MoCl5 on bare, buckled-dimer Si0.5Ge0.5(100) with p(2×2) periodicity, coverage 0.82 per nm², intact by HSE06-D3//r2SCAN+rVV10 (remark: the same calculation in r2SCAN+rVV10 missed its lab check; the gap nearly closes, so it's sensitive to the cell and method; one random arrangement of the alloy; at best metastable, as a reacted form is lower in r2SCAN+rVV10) -> E_slab+ads − E_slab − E_ads,free -3.57 eV
amorphous In-Zn oxide (In:Zn = 1:3), Zn atom (bonded to 4 O at 1.96 to 2.01 Å), defect-free, quenched sample 7 by LAK on r2SCAN geometries (remark: such values missed their lab check; a learned potential made the glass; the sign means little, as η is near 1) -> zinc-67 quadrupolar coupling C_Q -17.5 MHz
the reaction SiCl2F* → SiCl2* + F* on Co/Si-terminated CoSi2(110) by r2SCAN+rVV10//rev-vdW-DF2 (remark: the same calculation in rev-vdW-DF2 missed its lab check) -> forward activation barrier from the adsorbed reactant 0.48 eV
InGaZnO4 (P2/m), (Li_Zn–Sn_Ga) defect complex, Ga and Zn ordered in rows, charge +1, spin 1/2, about C1 symmetry, nucleus: Li with 4 O at 1.91 to 2.14 Å, part of the defect, 2.14 Å from the atom with the most spin by HSE06 -> a_iso(⁷Li) -2.59 MHz, axial component b of the ⁷Li hyperfine tensor (A∥ = A_iso + 2b) 2.15 MHz, ⁷Li quadrupolar coupling constant C_Q -0.16 MHz, atomic spin population (Voronoi partitioning) -0.004 electrons, N_p↑ − N_p↓ in the atom's PAW sphere -0.001 electrons